Calculated properties

When an O atom (bonded to 1 In and 2 Ga; to 2 In and 2 Ga without the defect; 3.88 Å from the defect) at interstitial H (charge +1; as a hydroxyl; nearest metals Ga at 2.5 Å, In at 2.6 Å, In at 2.6 Å, In at 2.9 Å and In at 2.9 Å) in amorphous indium-gallium oxide (1:2 In:Ga) is calculated with DFT (r2SCAN) (remark: such values missed their lab check; a learned potential made the glass; includes a lasting rearrangement of the glass), the quadrupole coupling C_Q of ¹⁷O is 3.14 MHz and the field-gradient asymmetry η is 0.18.

When an O atom (bonded to 2 In, 1 Ga and 1 Zn at 1.86 to 2.41 Å) in amorphous InGaZnO4 with a low mass density of 5.24 g cm⁻³ (defect-free quenched configuration #7) is calculated with DFT (r2SCAN) (remark: such values missed their lab check; a learned potential made the glass), the quadrupole coupling C_Q of ¹⁷O is 3.09 MHz and the field-gradient asymmetry η is 0.61.